According to DFT-r2SCAN, Ti4Ga2Sn3Ge3 in Cm has a Ge–neighbour distance averaged over the 12 closest atoms of 2.978 Å and a Sn–neighbour distance averaged over the 12 closest atoms of 3.002 Å.
According to DFT-r2SCAN, TiVNi2Si2Ge2 in Fmmm has a Ge–neighbour distance averaged over the 12 closest atoms of 2.643 Å.